First-principles data

[r2SCAN] ScFe2SiC [Cmcm]: bulk modulus = 154 GPa
[r2SCAN] CaFe3Co2 [P6/mmm]: bulk modulus = 117 GPa